Simulation summary

HSE06 on r²SCAN geometries run on amorphous InGaZnO4 quenched at 270 K/ps, O atom (bonded to 1 In, 1 Ga and 1 Zn; 3.47 Å from the defect) at interstitial H (charge +1; as a hydroxyl; nearest metals Ga at 2.3 Å, Zn at 2.5 Å, Zn at 2.6 Å, Ga at 2.6 Å and Zn at 2.8 Å) (remark: such values missed their lab check; a learned potential made the glass; includes a lasting rearrangement of the glass) finished: ¹⁷O quadrupole coupling C_Q (eQV_zz/h) = 4.50 MHz
r2SCAN run on a-InZnO (In:Zn = 1:1), O atom (bonded to 2 In and 1 Zn at 1.91 to 2.05 Å), non-defective cell, melt-quench realization 1 (remark: such values missed their lab check; a learned potential made the glass) finished: ¹⁷O quadrupole coupling C_Q (eQV_zz/h) = 5.20 MHz, asymmetry parameter η of the electric field gradient tensor = 0.77